We ran r²SCAN with hybrid band edges on GaN with a Zr0.6Ti0.4O1.22N0.52 overlayer (remark: a learned potential made the glass) and found that its hole injection barrier is 0.043 eV.

We ran r²SCAN+rVV10 with HSE06 band edges on an AlN(11-20)/Bi2MoO6(120) heterostructure and found that its valence band step from Bi2MoO6 to AlN is 0.90 eV and its conduction band step from Bi2MoO6 to AlN is 3.50 eV.

We ran r²SCAN+rVV10 on TiAl(110) on a ZrSiO4(100) substrate and found that its minimum interfacial distance is 1.85 Å and its interface dipole is 0.17 eV.

We ran r²SCAN+rVV10 with HSE06 band edges on a ScAl3N4(010) [wurtzite (11-20)]/Al4C3(0001) heterostructure and found that its valence band step from Al4C3 to ScAl3N4 is -1.32 eV and its conduction band step from Al4C3 to ScAl3N4 is 1.58 eV.

When Cu2CdSnTe4(001) on a Rb2CaH4(001) substrate is calculated with r²SCAN+rVV10, the ideal work of separation (W_sep) is 0.56 J/m², the minimum interfacial distance is 1.60 Å and the interface dipole is 2.06 eV.

When ScGe in contact with GaN(0001) is calculated with r2SCAN meta-GGA, the interfacial energy γ is -0.11 J/m².

We ran r²SCAN+rVV10 on Ti2O(0001) on a HfS2(0001) substrate and found that its minimum interfacial distance is 2.31 Å and its interface dipole is -0.55 eV.

When TaIr on 6H-SiC(0001) is calculated with r²SCAN with HSE06 band edges (remark: this method failed its lab check), the n-type barrier height is 0.84 eV and the p-type barrier height is 2.07 eV.